Computed values

We ran r²SCAN+rVV10 on Ti(NMe2)4 adsorbed on bare C54-TiSi2(001) (coverage 0.64 per nm², intact) (remark: partly dissociated, with a bond stretched by over 18%; the thin slab distorts; the surface is metastable, as it has a lower form) and found that its minimum Ti-Si distance between adsorbate Ti and surface Si is 2.70 Å, its minimum N-Ti distance between adsorbate N and surface Ti is 2.08 Å, its maximum adsorption-induced Ti–N bond length change is 0.412 Å and its maximum adsorption-induced C–N bond length change is 0.026 Å.